SnGe (I-4m2), -1% uniaxial strain along [110]; r²SCAN; V/N: 22.9 A^3/atom
orthorhombic Mn-In-Al compound MnInAl (Fmmm); PET-OMat-S (machine-learned potential); compression modulus: 86 GPa
cubic barium strontium titanium oxide BaSrTi2O6 (Fm-3m); SevenNet-0 (machine-learned potential); v_L (polycrystal): 7.366 km/s; transverse sound velocity v_t of the polycrystalline aggregate: 4.273 km/s; Θ_D (elastic): 604.9 K
TaNbO5 (Pmn21), +3% biaxial strain in the (001) plane; SevenNet-0 (machine-learned potential); strain energy E_s: 16.49 meV/atom; mean in-plane stress (negative in compression): 5.674 GPa
tetragonal magnesium cadmium zinc telluride MgCd2ZnTe4 (I-4), +0.5% (001) biaxial strain; GGA-PBE; V/N: 34.1 A^3/atom
monoclinic Al3B5N4P4 (Cm); optB88-vdW; V/N: 12.1 A^3/atom
TiNi (P4/nmm), +1% biaxial strain in the (001) plane; GGA-PBEsol; perpendicular strain ε_⊥ along the (001) normal: -0.929 %
orthorhombic zirconium niobium nitride Zr3NbN4 (Cmmm), under +1.12% shear between [001] and [010]; r²SCAN; density of electronic states g(E) within roughly 0.2 eV on either side of the Fermi level: 0.366 states/eV per atom